Calculated properties

Boltzmann equation in r²SCAN+U+rVV10 run on MnHfCl6 (manganese hafnium chloride) (space group P-31c, #163) (remark: without scattering by spins) finished: smallest eigenvalue of the κ_lat tensor (r2SCAN+U+vdW, T = 300 K) = 0.59 W m⁻¹ K⁻¹, r2SCAN+U+vdW anisotropy of κ_lat at 300 K (max/min over directions) = 2.97, isotropic average of κ_ph (300 K, r²SCAN+U including dispersion interactions) = 1.37 W m⁻¹ K⁻¹